DFT results

ωB97M-V//ωB97X-D3(BJ) run on cleavage of the Si(NSi₂H₆)–H bond in gas-phase SiH(NSi₂H₆) (remark: not checked against measurements) finished: BDE at 0 K = 3.25 eV